Simulation summary

Mg2SnSiAs4 (space group I-4, No. 82) / DFT-HSE06 / volume 25.4 Å³ per atom
Hf2Pt8AlNi5 (space group C2/m), close pair / DFT-r2SCAN / shortest distance between the two Al atoms 2.939 Å
GeBi4Te7 (space group P-3m1, No. 164), Ir-for-Bi substitution (site 2 of 2), 1-in-12 replacement / MS0 (remark: doubtful: it includes the strain energy of another functional's geometry) / substitution energy 0.70 eV
Ga5AlN3As3 (space group P31m), (10-10) surface, 16.0 Å film / DFT-PBEsol / work function 4.26 eV
SrPdZnGa (space group R3m, No. 160), neutral missing Sr atom, calculated in a cell of 32 atoms / vdW-DF2 / density of states within about 0.4 eV of the Fermi level 0.489 states/eV per atom
NaLi4NBr2 (space group R-3m, No. 166) / DFT-HSE06 / calculated smallest direct gap 2.534 eV / hole mass (harmonic mean over directions) 1.069 m_e
In3Ga4P5As2 (space group Cm) / DFT (LDA) / calculated widest gap near the Fermi level 0.225 eV / calculated gap between filled and empty levels 0.225 eV
ZrSn2S5Se (space group Cm) / PET-OMat-S+D3(BJ) (machine-learned potential) (remark: without LO-TO splitting) / top optical phonon 329 cm⁻¹
Ga3NAsSb (space group Imm2), (100) surface, 3.7 Å film / r²SCAN+SOC / work function 4.49 eV
AlB2-type titanium diboride (space group P6/mmm, No. 191), Pb-for-Ti substitution, 25% Pb doping / DFT-PBEsol / density of states within about 0.4 eV of the Fermi level 0.295 states/eV per atom
Sc4C2Bi (space group R-3m), Cd substituting for Bi, 1 in 4 / DFT-r2SCAN / lattice constant a 3.379 Å / lattice constant c 39.30 Å / mean distance from the doped site to its 12 nearest neighbours 3.272 Å / change in volume per atom -0.421 %
K3CoN6O12 (space group Fm-3), neutral K vacancy (site 1 of 2), 44-atom cell / DFT-r2SCAN / mean outward shift of the defect site's first shell of neighbours 0.006 Å / largest shift of a host atom 0.033 Å
TiGeO4 (space group P2_1/c, No. 14), (001)-oriented surface, t_film = 9.8 Å / DFT-PBEsol / ionization potential 6.86 eV
CrAu8 (space group I4/mmm, No. 139), Pt-for-Au substitution (next to 10 Au and 2 Cr), 1-in-24 replacement / PET-OMat-S (machine-learned potential) / substitution energy -0.10 eV
Mg3Y3Pd2Au, (10-10) thin film, approximately 13 Å thick, indexed in the unit cell of the ordered structure / DFT-r2SCAN / density of states within about 0.2 eV of the Fermi level 0.819 states/eV per atom
La2Ni3RhGe4 (space group C222), As substituting for Ge (site 1 of 3), 1 in 12 / DFT-r2SCAN / lattice constant a 5.946 Å / lattice constant b 5.971 Å / lattice constant c 9.811 Å / mean distance from the doped site to its 4 nearest neighbours 2.397 Å / change in volume per atom 0.095 %
PdSiGe2P2 (space group P1) / HISS / energy of mixing from PdSi3P2 and PdGe3P2 in the P1 structure 12.68 meV/atom
Nb2CN (space group P63/mmc), (11-20) surface, 7.8 Å film / SevenNet-0 (machine-learned potential) / surface energy 1.84 J/m²
Hf2NiC (space group Cmcm, No. 63), (110)-oriented surface, t_film = 6.5 Å / DFT-PBEsol / density of states within about 0.2 eV of the Fermi level 0.598 states/eV per atom
Zr10Ga3Bi3 (space group P-62m), Ta substituting for Zr (next to 3 Bi, 3 Ga and 2 Zr), 10% Ta / LAK / density of states within about 0.4 eV of the Fermi level 0.553 states/eV per atom
nickel germanide (NiGe) (space group P4/nmm, No. 129), Fe-for-Ni substitution, 1-in-16 replacement / DFT-HSE06 / density of states within about 0.4 eV of the Fermi level 0.181 states/eV per atom
La3Pt2NiIn3 (space group P-62m, No. 189), (10-10)-oriented surface, t_film = 6.6 Å / r²SCAN+rVV10 / work function 2.67 eV
BaAgSF (space group P4/nmm, No. 129), (100)-oriented surface, t_film = 12.6 Å / DFT-HSE06 / mean distance to the nearest neighbour 2.569 Å / distance between the film's outermost nuclei 10.90 Å / shortest distance between two atoms 2.440 Å
Co6Pd (space group R-3m, No. 166), (11-20)-oriented surface, t_film = 3.8 Å / DFT-r2SCAN / net moment 1.76 μB per atom